Compound	Space group	System	Functional	Remark	Surface energy [J/m²]
orthorhombic CsNbTeO6	Imma	(301) surface	r2SCAN	may be polar	1.16
orthorhombic LiTl11Pa4F32	Amm2	(111) surface	r2SCAN	-	0.18
monoclinic ReIrSi2	P2_1	(102) surface	r2SCAN	-	2.15
monoclinic KNa11BiNb3O16	C2	(110) surface	r2SCAN	-	0.68
tetragonal Li7TlGa8Te16	P-4	(111) surface	r2SCAN	-	0.27
triclinic La4Bi2O9	P1	(101) surface	r2SCAN	-	0.50
orthorhombic SrAg2GeS4	Ama2	(111) surface	r²SCAN+rVV10	perhaps lowered by a distortion	0.63
orthorhombic CuCrO4	Cmcm	(011) surface	r²SCAN+U+rVV10	-	0.63
cubic Ti2MoHg	Fm-3m	(331) surface	r²SCAN+rVV10	-	2.32
cubic Li3Ni2Zn8	I-43m	(110) surface, no spin	r2SCAN	-	1.03
monoclinic CdBe3S4	P2_1	(20-1) surface	r²SCAN+rVV10	-	0.69
CuGa4As3S2	I-4m2	(001) surface	r2SCAN	may be polar	1.13
orthorhombic BeIr2O4	Pnma	(011) surface	r2SCAN	may be polar	2.02
rhombohedral Li2MgNi3O8	R-3m	(01-12) surface, no spin	r2SCAN	-	1.26
monoclinic ordered TiGe0.5Si1.5	C2	(021) surface	r2SCAN	-	1.80
cubic Zr6Pd16Ga7	Fm-3m	(311) surface	r2SCAN	-	1.72
rhombohedral ScHfVAl3	R3m	(01-12) surface	r2SCAN	-	1.91
monoclinic Al7Sb2Te8	C2	(11-1) surface	r²SCAN+rVV10	-	0.34
rhombohedral ordered Ga0.5Al0.5Te	R3m	(0001) surface	r²SCAN+rVV10	-	0.13
tetragonal Ac2MoO6	I4_1/acd	(112) surface	r2SCAN	-	0.69
tetragonal NbSe	I4_1md	(116) surface	r²SCAN+rVV10	-	1.01
hexagonal NdGeC6	P6/mmm	(0001) surface	r²SCAN+D4	-	0.20
PbBiCuO2Se	P4/nmm	(001) surface	r²SCAN+rVV10	-	0.21
orthorhombic K2AuBi	Cmcm	(310) surface	r2SCAN	-	0.26